DFT results

[HSE06 on r²SCAN geometries] InGaZnO4 in the amorphous phase, Ga atom (bonded to 4 O; 3.92 Å from the defect) at an O vacancy (charge 0; the missing O was bonded to 3 In and 1 Ga; nearest metals Ga at 1.4 Å, In at 1.9 Å, In at 2.2 Å, In at 2.6 Å and Ga at 3.4 Å) (remark: such values missed their lab check; a learned potential made the glass): nuclear quadrupole coupling constant C_Q of ⁷¹Ga = 24.1 MHz